crystal  space group  case  functional  remark  result
ordered Hf0.625Ti0.375N  C2/m  +3.6% shear deformation between [010] and [001]  MACE-MPA-0 (machine-learned potential)  -  strain energy 5.716 meV per atom; shear stress σs 4.660 GPa
wurtzite BeTe  -  ε_[11-20] = -0.75%, uniaxial  PBE+SOC  -  strain energy 0.524 meV per atom; σ (uniaxial, tension positive) -0.981 GPa
pre-perovskite PbTiO3  -  biaxially strained by +2.25% in the (001) plane, cell otherwise fixed  PBE  -  strain energy 4.825 meV per atom; average in-plane normal stress (+ tensile, − compressive) 2.125 GPa
In3Ga3PAs5  Pmm2  +1.5% uniaxial strain along [001]  r2SCAN  -  strain energy 1.205 meV per atom; σ (uniaxial, tension positive) 1.076 GPa
Hf2S  P63/mmc  +0.5% biaxial strain in the (11-20) plane  PET-OMat-S (machine-learned potential)  -  strain energy 0.743 meV per atom; average in-plane normal stress (+ tensile, − compressive) 1.198 GPa
Fe6PtNi  P4/mmm  -1.5% uniaxial strain along [100], other dimensions held  EAM (force field)  -  strain energy 2.835 meV per atom; σ (uniaxial, tension positive) -5.349 GPa
Rb4GeS4  P-43m  under biaxial strain of -3% in the (001) plane  PBEsol  -  strain energy 7.354 meV per atom; average in-plane normal stress (+ tensile, − compressive) -1.313 GPa
K2HgTiTe4  I-42m  biaxially strained by -4.5% in the (001) plane, cell otherwise fixed  MACE-MPA-0+D3(BJ) (machine-learned potential)  -  strain energy 22.57 meV per atom; average in-plane normal stress (+ tensile, − compressive) -2.862 GPa
Pt4GeSi3  Pm  -2% uniaxial strain along [100]  PET-OMAD-S (machine-learned potential)  -  strain energy 2.146 meV per atom; σ (uniaxial, tension positive) -2.324 GPa
Ca2CuO3  Immm  +2.4% shear deformation between [001] and [100]  SevenNet-l3i5 (machine-learned potential)  -  strain energy 0.945 meV per atom; shear stress σs 0.985 GPa
ZnMn2Se4  Fd-3m  +1% uniaxial strain along [001]  SevenNet-l3i5 (machine-learned potential)  -  strain energy 0.168 meV per atom; σ (uniaxial, tension positive) 0.245 GPa
Cs2PbSnI6  P4/m  -3.6% biaxial strain in the (001) plane, other dimensions held  PET-OMat-S (machine-learned potential)  -  strain energy 14.72 meV per atom; average in-plane normal stress (+ tensile, − compressive) -1.458 GPa
Si2GeO6  C222  +1.2% biaxial strain in the (100) plane  SevenNet-l3i5 (machine-learned potential)  -  strain energy 2.211 meV per atom; average in-plane normal stress (+ tensile, − compressive) 1.983 GPa
Fe5Co2Ni3  P2/m  +2% uniaxial strain along [010], other dimensions held  MEAM (force field)  -  strain energy 4.244 meV per atom; σ (uniaxial, tension positive) 5.724 GPa
Co2Pt3PdNi2  Pmm2  -3% biaxial strain in the (100) plane, other dimensions held  EAM (force field)  -  strain energy 34.64 meV per atom; average in-plane normal stress (+ tensile, − compressive) -15.41 GPa
ZnSe  -  biaxially strained by +2% in the (001) plane, cell otherwise fixed  RPBE  -  strain energy 6.524 meV per atom; average in-plane normal stress (+ tensile, − compressive) 1.986 GPa
WSe2  -  2D form, +1% in-plane biaxial strain  Stillinger-Weber (force field)  -  strain energy 2.965 meV per atom; mean in-plane 2D stress (positive = tensile) 1.493 N/m
Ba2Zr2N3F3  P4mm  biaxially strained by -1.5% in the (001) plane, cell otherwise fixed  PBE  doubtful  strain energy 6.099 meV per atom
MnFePd3Ni3  Amm2  ε_[010] = +0.75%, uniaxial  MACE-MPA-0 (machine-learned potential)  -  strain energy 0.319 meV per atom; σ (uniaxial, tension positive) 1.039 GPa
zinc-blende ZnS  -  under biaxial strain of +1.5% in the (001) plane  BLYP  -  strain energy 2.191 meV per atom; average in-plane normal stress (+ tensile, − compressive) 1.232 GPa
AgCuAl  P3m1  ε_[0001] = +1.2%, uniaxial  PBEsol  doubtful  strain energy 1.016 meV per atom
M'-YTaO4  P2/c  +0.5% uniaxial strain along [010]  PBE  -  strain energy 0.048 meV per atom; σ (uniaxial, tension positive) 0.497 GPa
MgZnSiO4  Imma  ε_[010] = +2.4%, uniaxial  PBEsol  -  strain energy 3.755 meV per atom; σ (uniaxial, tension positive) 5.354 GPa
PtS  P42/mmc  +3% biaxial strain in the (100) plane  rev-vdW-DF2  -  strain energy 28.28 meV per atom; average in-plane normal stress (+ tensile, − compressive) 7.493 GPa